r²SCAN gives hydrogen interstitial defect in amorphous In-Sn-Zn oxide of metal composition In:Sn:Zn = 1:1:1 (independent structural model 4 with 150 atoms) (remark: a learned potential made the glass; the activation energy is too high, to judge by measurements on In-Ga-Zn oxides) a percolation threshold energy for long-range hopping above the most stable site, charge state +1 of 1.21 eV.